Calculated properties

When diffusion of the pair of substitutional Ru and a vacancy on Rh sites along the Σ5 (310)[001] symmetric tilt grain boundary in CsCl-type RhAl is calculated with RPBE (remark: not checked against measurements), the E_segr vs the same defect in bulk RhAl (<0 = bound) is -0.18 eV.